Computed values

Calculations on the aqueous cleavage of the Hf-O bond of Hf(OH)F2-OHf(OH)3 (a cluster model of HfO2) by HF with H3O⁺ (3 further explicit waters, etchant at 1 mol/L, its parts already together, an alternative to the lowest path found, a path on which the metal first binds the new group) with LC-ωPBE-D3(BJ)/SMD//B3LYP-D4 (remark: this method missed its lab check; a structure keeps a stray imaginary mode; the metal has fewer neighbors than in many solids, so may react far more easily than its film; the metal may hold too few waters; ωB97M-V's barriers on metals are below measured ones; forms with a further bridge, which can be much lower, were left out) yield a Gibbs free energy barrier at 25 °C (largest rise from the reactants or any preceding minimum) of 64.1 kJ/mol.
Calculations on HF-induced splitting of Zr(OH)F<sub>2</sub>-OZr(OH)<sub>3</sub> (ZrO<sub>2</sub> model cluster) at its Zr–O bond under aqueous conditions (pathway with the entering group first bound to the metal, at 1 M etchant with 3 more explicit waters) with LC-ωPBE-D3(BJ)/SMD//B3LYP-D4 (remark: this method missed its lab check; the metal has fewer neighbors than in many solids, so may react far more easily than its film; the metal may hold too few waters; ωB97M-V's barriers on metals are below measured ones; forms with a further bridge, which can be much lower, were left out) yield a Gibbs free energy barrier at 25 °C (largest rise from the reactants or any preceding minimum) of 55.1 kJ/mol and a log₁₀(k<sub>TST</sub>/s⁻¹) per bond (25 °C, [etchant] = 1 M) of 3.1.
With LC-ωPBE-D3(BJ)/SMD//B3LYP-D4, we obtain for Sc–O bond cleavage in Sc(OH)F(H<sub>2</sub>O)-OSc(OH)<sub>2</sub>(H<sub>2</sub>O) (a cluster model of Sc<sub>2</sub>O<sub>3</sub>) by H<sub>2</sub>O<sub>2</sub> in aqueous solution with the reagent's O–O bond left intact (pathway with the entering group first bound to the metal, at 1 M etchant with 3 more explicit waters) (remark: this method missed its lab check; the metal has fewer neighbors than in many solids, so may react far more easily than its film; the metal may hold too few waters; ωB97M-V's barriers on metals are below measured ones; forms with a further bridge, which can be much lower, were left out) an effective activation Gibbs energy at 25 °C (maximum rise above the lowest preceding minimum, reactants and off-path minima included) of 41.9 kJ/mol and a log₁₀(k<sub>TST</sub>/s⁻¹) per bond (25 °C, [etchant] = 1 M) of 5.4.
With ωB97M-V/C-PCM//B3LYP-D4, we obtain for the aqueous cleavage of the Si-H bond of SiF3-H by HF with H3O⁺ (3 further explicit waters, etchant at 1 mol/L, its parts already together, an alternative to the lowest path found, associative path) (remark: this method missed its lab check) a Gibbs free energy barrier at 25 °C (largest rise from the reactants or any preceding minimum) of 86.7 kJ/mol.
Calculations on the aqueous cleavage of the Ge-Ge bond of GeH(GeH3)2-GeH3 (a cluster model of germanium) by NH2O⁻ (3 further explicit waters, etchant at 1 mol/L, direct path with no adduct) with ωB97M-V/C-PCM//B3LYP-D4 (remark: this method missed its lab check; ωB97M-V's barriers for Ge and SiGe are far above those from measured etch rates) yield a Gibbs free energy barrier at 25 °C (largest rise from the reactants or any preceding minimum) of 127.6 kJ/mol and a log₁₀(k<sub>TST</sub>/s⁻¹) per bond (25 °C, [etchant] = 1 M) of -9.6.
Calculations on the aqueous cleavage of the Si-O bond of Si(CH3)2-O in the ring Si(CH3)2O(SiH2O) (a cluster model of a low-k organosilicate) by HF with H3O⁺ (direct reaction with 1 molar preassociated etchant, no adduct formed, 3 added explicit waters, not the lowest path identified) with PBE0-D3(BJ)/SMD//B3LYP-D4 (remark: this method missed its lab check) yield a Gibbs free energy barrier at 25 °C (largest rise from the reactants or any preceding minimum) of 43.5 kJ/mol.
Calculations on the oxidation of the silicon model compound Si(SiH<sub>3</sub>)<sub>3</sub>–H at the Si–H bond with HO<sub>2</sub>⁻ in water (1 mol L⁻¹ etchant, stepwise oxidation mechanism, no extra explicit waters) with LC-ωPBE-D3(BJ)/SMD//B3LYP-D4 (remark: this method missed its lab check; B3LYP-D4 and ωB97M-V disagree, so the saddle may be misplaced; with so few waters the barrier may be far off) yield a Gibbs free energy barrier at 25 °C (largest rise from the reactants or any preceding minimum) of 94.0 kJ/mol and a log₁₀(k<sub>TST</sub>/s⁻¹) per bond (25 °C, [etchant] = 1 M) of -3.7.
Calculations on the aqueous cleavage of the Si-Cl bond of Si(SiH3)3-Cl (a cluster model of silicon after a halogen's etch) by OH⁻ (1 further explicit water, etchant at 1 mol/L, direct path with no adduct) with ωB97M-V/SMD//B3LYP-D4 (remark: this method missed its lab check; rough, as its top isn't a saddle; with so few waters the barrier may be far off) yield a Gibbs free energy barrier at 25 °C (largest rise from the reactants or any preceding minimum) of 28.5 kJ/mol, a log₁₀(k<sub>TST</sub>/s⁻¹) per bond (25 °C, [etchant] = 1 M) of 7.8 and a base-10 logarithm of the second-order rate constant per bond in L/(mol·s) from the Eyring equation at 25 °C and infinite dilution of 7.8.
With ωB97M-V/C-PCM//B3LYP-D4, we obtain for the oxidation of the Si–H bond in the SiGe cluster model Si(GeH<sub>3</sub>)<sub>3</sub>–H by ClO⁻ in water (with 3 extra water molecules treated explicitly, 1 mol L⁻¹ etchant, oxidation via a multistep mechanism) (remark: this method missed its lab check; only the oxidant's O transfer was searched, and its Cl transfer may be much faster) a Gibbs free energy barrier at 25 °C (largest rise from the reactants or any preceding minimum) of 92.3 kJ/mol and a log₁₀(k<sub>TST</sub>/s⁻¹) per bond (25 °C, [etchant] = 1 M) of -3.4.
Calculations on Si–As bond rupture of SiF<sub>3</sub>–AsH<sub>2</sub>, a Si:As cluster model, by water-solvated OH⁻ (explicit solvation by 3 further H2O, 1 mol dm⁻³ etchant, by an associative mechanism) with DLPNO-CCSD(T)/CBS//B3LYP-D4 plus ωB97M-V/SMD solvation (remark: this method missed its lab check) yield a Gibbs free energy barrier at 25 °C (largest rise from the reactants or any preceding minimum) of 42.1 kJ/mol and a log₁₀(k<sub>TST</sub>/s⁻¹) per bond (25 °C, [etchant] = 1 M) of 5.4.
With PBE0-D3(BJ)/SMD//B3LYP-D4, we obtain for the aqueous oxidation of the Ge-Si bond of Ge(SiH3)2(OH)-SiH3 (a cluster model of SiGe) by H2O2 with HCl (3 further explicit waters, etchant at 1 mol/L, its parts already together, multistep oxidation) (remark: this method missed its lab check; ωB97M-V's barriers for Ge and SiGe are far above those from measured etch rates) a Gibbs free energy barrier at 25 °C (largest rise from the reactants or any preceding minimum) of 81.2 kJ/mol and a lg(k/s⁻¹) per bond from Eyring theory at 25 °C and c(preassociated etchant) = 1 mol/L of -1.4.
Calculations on the aqueous cleavage of the Al-N bond of Al(NH2)2(NH3)-NHAl(NH2)2(NH3) (a cluster model of AlN) by H2O2 (keeping its O-O bond) (3 further explicit waters, etchant at 1 mol/L, a path on which the metal first binds the new group) with ωB97M-V/C-PCM//B3LYP-D4 (remark: this method missed its lab check; the metal has fewer neighbors than in many solids, so may react far more easily than its film; the metal may hold too few waters; ωB97M-V's barriers on metals are below measured ones; forms with a further bridge, which can be much lower, were left out) yield an effective activation Gibbs energy at 25 °C (maximum rise above the lowest preceding minimum, reactants and off-path minima included) of 42.0 kJ/mol and a log₁₀(k<sub>TST</sub>/s⁻¹) per bond (25 °C, [etchant] = 1 M) of 5.4.
With PBE0-D3(BJ)/SMD//B3LYP-D4, we obtain for the aqueous wet-etch step in which two HF together break the Si-N bond of the SiCN model Si(CH<sub>3</sub>)<sub>2</sub>(NH<sub>2</sub>)-NHSiH<sub>3</sub> (3 extra explicit H2O, [preassociated etchant] = 1 M, associative mechanism) (remark: this method missed its lab check; ωB97M-V's Si-N barriers are far below those from measured etch rates) a Gibbs free energy barrier at 25 °C (largest rise from the reactants or any preceding minimum) of 38.4 kJ/mol and a lg(k/s⁻¹) per bond from Eyring theory at 25 °C and c(preassociated etchant) = 1 mol/L of 6.1.
With PBE0-D3(BJ)/SMD//B3LYP-D4, we obtain for the reaction Si(CH<sub>3</sub>)<sub>3</sub>-NHSiH<sub>3</sub> + HO<sub>2</sub>⁻ (aq, Si-N cleavage, anion O-O bond kept, SiCN cluster model) (associative alternative to the lowest reaction path identified, at 1 M etchant with 3 more explicit waters) (remark: this method missed its lab check; ωB97M-V's Si-N barriers are far below those from measured etch rates) a Gibbs free energy barrier at 25 °C (largest rise from the reactants or any preceding minimum) of 96.4 kJ/mol.
With LC-ωPBE-D3(BJ)/SMD//B3LYP-D4, we obtain for the aqueous cleavage of the Si-C bond of Si(OH)3-CH2SiH3 (a cluster model of SiC or SiCO) by HF (3 further explicit waters, etchant at 1 mol/L, an alternative to the lowest path found, associative path) (remark: this method missed its lab check) a Gibbs free energy barrier at 25 °C (largest rise from the reactants or any preceding minimum) of 163.6 kJ/mol.
Calculations on the aqueous cleavage of the Si-F bond of Si(OH)3-F by OH⁻ (4 further explicit waters, etchant at 1 mol/L, associative path) with PBE0-D3(BJ)/SMD//B3LYP-D4 (remark: this method missed its lab check) yield a Gibbs free energy barrier at 25 °C (largest rise from the reactants or any preceding minimum) of 47.2 kJ/mol and a log₁₀(k<sub>TST</sub>/s⁻¹) per bond (25 °C, [etchant] = 1 M) of 4.5.
With PBE0-D3(BJ)/SMD//B3LYP-D4, we obtain for the aqueous reaction Si(CH<sub>3</sub>)(OH)<sub>2</sub>-OSiH<sub>3</sub> + H2O (Si–O cleavage, low-k organosilicate cluster model) (microsolvated by 6 additional waters, in pure water, direct adduct-free channel, not the lowest channel located) (remark: this method missed its lab check) a Gibbs free energy barrier at 25 °C (largest rise from the reactants or any preceding minimum) of 98.5 kJ/mol.
With LC-ωPBE-D3(BJ)/SMD//B3LYP-D4, we obtain for H<sub>3</sub>PO<sub>4</sub>-induced splitting of Si(OH)<sub>3</sub>-OSi(OH)<sub>3</sub> (SiO<sub>2</sub> model cluster) at its Si–O bond under aqueous conditions (no added explicit waters, c(etchant) = 1 mol dm⁻³, via an associative pathway) (remark: this method missed its lab check) a Gibbs free energy barrier at 25 °C (largest rise from the reactants or any preceding minimum) of 77.7 kJ/mol and a log₁₀(k<sub>TST</sub>/s⁻¹) per bond (25 °C, [etchant] = 1 M) of -0.8.
With ωB97M-V/SMD//B3LYP-D4, we obtain for the aqueous cleavage of the B-O bond of B(OH)2-OSi(OH)3 (a cluster model of borosilicate glass) by HF (2 further explicit waters, etchant at 1 mol/L, an alternative to the lowest path found, associative path) (remark: this method missed its lab check) a Gibbs free energy barrier at 25 °C (largest rise from the reactants or any preceding minimum) of 58.0 kJ/mol.
Calculations on Si–H bond cleavage in SiH(SiH<sub>3</sub>)(OH)-H (Si cluster model) by H2O in aqueous solution (microsolvated by 3 additional waters, in pure water, associative channel) with ωB97M-V/C-PCM//B3LYP-D4 (remark: this method missed its lab check) yield a Gibbs free energy barrier at 25 °C (largest rise from the reactants or any preceding minimum) of 107.9 kJ/mol and a per-bond log10 TST rate (rate in s⁻¹) in water alone at T = 25 °C of -6.1.
With ωB97M-V/SMD//B3LYP-D4, we obtain for the aqueous cleavage of the Si-O bond of SiF3-OSi(OH)3 (a cluster model of SiO2) by acid hydrolysis with H3O⁺ (1 further explicit water, etchant at 1 mol/L, associative path) (remark: this method missed its lab check; a lower path may exist; with so few waters the barrier may be far off) a Gibbs free energy barrier at 25 °C (largest rise from the reactants or any preceding minimum) of 103.4 kJ/mol, a log₁₀(k<sub>TST</sub>/s⁻¹) per bond (25 °C, [etchant] = 1 M) of -5.3 and a base-10 logarithm of the second-order rate constant per bond in L/(mol·s) from the Eyring equation at 25 °C and infinite dilution of -5.3.
Calculations on aqueous Si–N hydrolysis (cluster: Si(NH<sub>2</sub>)<sub>3</sub>-NHBH<sub>2</sub>, model for: SiBN, reagent: H2O, assisting species: H<sub>3</sub>PO<sub>4</sub>) (associative alternative to the lowest reaction path identified, at 1 M etchant with 3 more explicit waters) with ωB97M-V/C-PCM//B3LYP-D4 (remark: this method missed its lab check; ωB97M-V's Si-N barriers are far below those from measured etch rates) yield a Gibbs free energy barrier at 25 °C (largest rise from the reactants or any preceding minimum) of 122.3 kJ/mol.
With r2SCAN-D4/SMD//B3LYP-D4, we obtain for the breaking of the B–O bond in the [BF<sub>3</sub>-OSiH<sub>3</sub>]⁻ cluster model of borosilicate glass by aqueous OH⁻ (extra explicit H2O: 3, etchant: 1 mol/L, pathway: direct, no adduct) (remark: this method missed its lab check; continuum solvation is poor at so high a charge) a Gibbs free energy barrier at 25 °C (largest rise from the reactants or any preceding minimum) of 179.6 kJ/mol and a log₁₀(k<sub>TST</sub>/s⁻¹) per bond (25 °C, [etchant] = 1 M) of -18.7.
Calculations on the hydrolysis of the Si–Cl bond in Si(SiH<sub>3</sub>)<sub>3</sub>–Cl (a cluster model of halogen-etched silicon) in aqueous solution (1 additional explicit water molecule(s), neat water, direct mechanism without adduct) with ωB97M-V/C-PCM//B3LYP-D4 (remark: this method missed its lab check; rough, as its top isn't a saddle; a lower path may exist) yield a Gibbs free energy barrier at 25 °C (largest rise from the reactants or any preceding minimum) of 82.7 kJ/mol and a per-bond log10 TST rate (rate in s⁻¹) in water alone at T = 25 °C of -1.7.
Calculations on aqueous Si–N hydrolysis (cluster: SiF<sub>3</sub>-N(CH<sub>3</sub>)<sub>2</sub>, model for: SiCN, reagent: H2O, assisting species: H<sub>3</sub>PO<sub>4</sub>) (explicit solvation by 3 further H2O, 1 mol dm⁻³ etchant, by an associative mechanism) with PBE0-D3(BJ)/SMD//B3LYP-D4 (remark: this method missed its lab check; rough, as its top isn't a saddle; ωB97M-V's Si-N barriers are far below those from measured etch rates) yield a Gibbs free energy barrier at 25 °C (largest rise from the reactants or any preceding minimum) of 58.8 kJ/mol and a log₁₀(k<sub>TST</sub>/s⁻¹) per bond (25 °C, [etchant] = 1 M) of 2.5.
With LC-ωPBE-D3(BJ)/SMD//B3LYP-D4, we obtain for the aqueous cleavage of the Si-O bond of Si(CH2OH)(OH)2-OSiH3 (a cluster model of a low-k film or a silane's monolayer) by HF with H3O⁺ (3 further explicit waters, etchant at 1 mol/L, its parts already together, associative path) (remark: this method missed its lab check) a Gibbs free energy barrier at 25 °C (largest rise from the reactants or any preceding minimum) of 49.7 kJ/mol and a lg(k/s⁻¹) per bond from Eyring theory at 25 °C and c(preassociated etchant) = 1 mol/L of 4.1.
Calculations on the aqueous cleavage of the Hf-O bond of Hf(OH)3-OHf(OH)3 (a cluster model of HfO2) by HF2⁻ (4 further explicit waters, etchant at 1 mol/L, an alternative to the lowest path found, a path on which the metal first binds the new group) with PBE0-D3(BJ)/SMD//B3LYP-D4 (remark: this method missed its lab check; the metal has fewer neighbors than in many solids, so may react far more easily than its film; the metal may hold too few waters; ωB97M-V's barriers on metals are below measured ones; forms with a further bridge, which can be much lower, were left out) yield a Gibbs free energy barrier at 25 °C (largest rise from the reactants or any preceding minimum) of 54.7 kJ/mol.
Calculations on the aqueous oxidation of the Si-Si bond of SiF-Si across the dimer of a nine-atom cage cut from Si(100) and capped with H (a cluster model of silicon) by HO2⁻ (with 3 extra water molecules treated explicitly, 1 mol L⁻¹ etchant, oxidation via a multistep mechanism) with ωB97M-V/SMD//B3LYP-D4 (remark: this method missed its lab check; rough, as its top isn't a saddle) yield a Gibbs free energy barrier at 25 °C (largest rise from the reactants or any preceding minimum) of 26.1 kJ/mol, a log₁₀(k<sub>TST</sub>/s⁻¹) per bond (25 °C, [etchant] = 1 M) of 8.2 and a base-10 logarithm of the second-order rate constant per bond in L/(mol·s) from the Eyring equation at 25 °C and infinite dilution of 8.2.
With ωB97M-V/SMD//B3LYP-D4, we obtain for the Si(SiH<sub>3</sub>)<sub>2</sub>F-H + CH3COOOH + HF reaction in water oxidizing the Si-H bond (silicon cluster model) (extra explicit H2O: 3, etchant: 1 M and preassociated, oxidation: multistep) (remark: this method missed its lab check) a Gibbs free energy barrier at 25 °C (largest rise from the reactants or any preceding minimum) of 99.1 kJ/mol and a lg(k/s⁻¹) per bond from Eyring theory at 25 °C and c(preassociated etchant) = 1 mol/L of -4.6.
With ωB97M-V/C-PCM//B3LYP-D4, we obtain for the aqueous cleavage of the Si-N bond of Si(SiH3)(NH2)2-NHSiH3 (a cluster model of silicon-rich nitride) by HF with H3O⁺ (3 further explicit waters, etchant at 1 mol/L, its parts already together, an alternative to the lowest path found, associative path) (remark: this method missed its lab check; rough, as a constrained structure stands in for a saddle; ωB97M-V's Si-N barriers are far below those from measured etch rates) a Gibbs free energy barrier at 25 °C (largest rise from the reactants or any preceding minimum) of 52.3 kJ/mol.
Calculations on the Si-N cleavage reaction in silicon nitride wet etching by aqueous NH<sub>2</sub>O⁻ (model cluster Si(NH<sub>2</sub>)<sub>3</sub>-N(SiH<sub>3</sub>)<sub>2</sub>) (explicit solvation by 3 further H2O, 1 mol dm⁻³ etchant, by an associative mechanism) with ωB97M-V/SMD//B3LYP-D4 (remark: this method missed its lab check; ωB97M-V's Si-N barriers are far below those from measured etch rates) yield a Gibbs free energy barrier at 25 °C (largest rise from the reactants or any preceding minimum) of 56.8 kJ/mol, a log₁₀(k<sub>TST</sub>/s⁻¹) per bond (25 °C, [etchant] = 1 M) of 2.8 and a base-10 logarithm of the second-order rate constant per bond in L/(mol·s) from the Eyring equation at 25 °C and infinite dilution of 2.8.
With DLPNO-CCSD(T)/CBS//B3LYP-D4 plus ωB97M-V/SMD solvation, we obtain for the breaking of the silicon-silicon bond in SiF<sub>3</sub>-SiH<sub>2</sub>SiH<sub>3</sub> (a molecular model of silicon) by the HF<sub>2</sub>⁻ ion in water (associative alternative to the lowest reaction path identified, at 1 M etchant with 3 more explicit waters) (remark: this method missed its lab check; rough, as a constrained structure stands in for a saddle) a Gibbs free energy barrier at 25 °C (largest rise from the reactants or any preceding minimum) of 60.1 kJ/mol.